Simulation summary

reaction between adsorbed cyclo[C(C(CH)(CH3))CHCHC(CH2)CHCH] and adsorbed O that yields adsorbed cyclo[C(C(C)(CH3))CHCHC(CH2)CHCH] and OH on Ru(10-11)
functional: harmonic transition-state theory on optB88-vdW//rev-vdW-DF2
remark: the same calculation in rev-vdW-DF2 missed its lab check on barriers
log10 of the forward rate constant in s⁻¹ (200 °C, per site at unit coverages): -1.3
log10 of the forward rate constant in s⁻¹ (300 °C, per site at unit coverages): 1.2
log10 of the forward rate constant in s⁻¹ (400 °C, per site at unit coverages): 3.0
log10 of the backward rate constant in s⁻¹ (300 °C, per site at unit coverages): 3.9

dissociation of adsorbed CH3N into adsorbed CH2N and H on Cu(111)
functional: harmonic transition-state theory on optB88-vdW//rev-vdW-DF2
remark: the same calculation in rev-vdW-DF2 missed its lab check on barriers
log10 of the forward rate constant in s⁻¹ (200 °C): 2.0
log10 of the forward rate constant in s⁻¹ (300 °C): 3.9
log10 of the forward rate constant in s⁻¹ (400 °C): 5.2
log10 of the backward rate constant in s⁻¹ (300 °C, per site at unit coverages): 5.4

reaction Ni(CH2CHCH)(Cp)* → Ni(Cp)* + CH2CHCH* on Si-terminated NiSi2(111)
functional: harmonic transition-state theory on rev-vdW-DF2
remark: this method missed its lab check on barriers; DFT didn't follow the whole path
log10 of the forward rate constant in s⁻¹ (200 °C): 11.1
log10 of the forward rate constant in s⁻¹ (300 °C): 11.4
log10 of the forward rate constant in s⁻¹ (400 °C): 11.7
log10 of the backward rate constant in s⁻¹ (300 °C, per site at unit coverages): 5.9

*MoBr4 + *B → *MoBr3 + *BBr on Mo(110)
functional: harmonic transition-state theory on r2SCAN+rVV10//rev-vdW-DF2
remark: the same calculation in rev-vdW-DF2 missed its lab check on barriers; only an estimate, as no saddle converged; a reactant or product has no intact minimum; further bonds break past the saddle
log10 of the forward rate constant in s⁻¹ (200 °C, per site at unit coverages): 2.1
log10 of the forward rate constant in s⁻¹ (300 °C, per site at unit coverages): 3.9
log10 of the forward rate constant in s⁻¹ (400 °C, per site at unit coverages): 5.2

reaction Co(iPr-amd)* → Co* + iPr-amd* on Co(0001), iPr-amd: N,N'-diisopropylacetamidinate
functional: harmonic transition-state theory on r2SCAN+rVV10//rev-vdW-DF2
remark: the same calculation in rev-vdW-DF2 missed its lab check on barriers
log10 of the forward rate constant in s⁻¹ (200 °C): 6.8
log10 of the forward rate constant in s⁻¹ (300 °C): 7.8
log10 of the forward rate constant in s⁻¹ (400 °C): 8.5
log10 of the backward rate constant in s⁻¹ (300 °C, per site at unit coverages): 8.6

the reaction N2H4* → 2 NH2* on N/Ti-terminated TiN(100)
functional: harmonic transition-state theory on rev-vdW-DF2
remark: this method missed its lab check on barriers
log10 of the forward rate constant in s⁻¹ (200 °C): 9.8
log10 of the forward rate constant in s⁻¹ (300 °C): 10.5
log10 of the forward rate constant in s⁻¹ (400 °C): 10.9
log10 of the backward rate constant in s⁻¹ (300 °C, per site at unit coverages): -5.3
log10 of the reaction probability per collision from the gas (300 °C): 0.0

the reaction CH3N(C)CH2CH2N(CH2)CH3* → CH3N(C)CH2CH2N(CH)CH3* + H* on Al/Co-terminated CoAl(110)
functional: harmonic transition-state theory on r2SCAN+rVV10//rev-vdW-DF2
remark: the same calculation in rev-vdW-DF2 missed its lab check on barriers; the slab's lower magnetic state isn't used
log10 of the forward rate constant in s⁻¹ (200 °C): 11.5
log10 of the forward rate constant in s⁻¹ (300 °C): 11.8
log10 of the forward rate constant in s⁻¹ (400 °C): 12.1
log10 of the backward rate constant in s⁻¹ (300 °C, per site at unit coverages): 7.4

SiHCl* dissociation to SiCl* and H* on Mo/Si-terminated t-MoSi2(110)
functional: harmonic transition-state theory on r2SCAN+rVV10//rev-vdW-DF2
remark: the same calculation in rev-vdW-DF2 missed its lab check on barriers; the path may rise further; the barrier may be far too high, as the path may not begin at the reactant's lowest pose; only an estimate, as no saddle converged
log10 of the forward rate constant in s⁻¹ (200 °C): 6.8
log10 of the forward rate constant in s⁻¹ (300 °C): 8.0
log10 of the forward rate constant in s⁻¹ (400 °C): 8.8
log10 of the backward rate constant in s⁻¹ (300 °C, per site at unit coverages): 8.0